{"formula": "gas-phase conversion of SiHCl3 to PH2SiHCl2 via protonolysis by PH3 with release of HCl", "xc": "ωB97X-D3(BJ)", "d(Si–P) of the new bond in the first product [angstrom]": 2.22, "Si-P Mayer BO (bond formed, product 1)": 1.09, "Hirshfeld charge q(Si) in the first product [e]": 0.29, "H-Cl distance (new bond, second product) [angstrom]": 1.28, "Mayer bond order between the newly bonded H and Cl atoms in the second product": 0.99}
{"formula": "second transition state in the aqueous cleavage of the Si-P bond of Si(OH)3-PH2 (a cluster model of phosphorus-doped silicon) by F⁻", "case": "3 further explicit waters, etchant at 1 mol/L, associative path; at this point: Si-P breaks", "xc": "B3LYP-D4/C-PCM", "silicon–phosphorus separation along the bond to the leaving group [angstrom]": 2.921, "unsigned wavenumber of the imaginary mode [1/cm]": 127}
{"formula": "third intermediate in the aqueous cleavage of the Si-P bond of SiF3-PH2 (a cluster model of phosphorus-doped silicon) by HF2⁻", "case": "3 further explicit waters, etchant at 1 mol/L, associative path; at this point: adduct", "xc": "B3LYP-D4/C-PCM", "silicon–phosphorus separation along the bond to the leaving group [angstrom]": 2.564}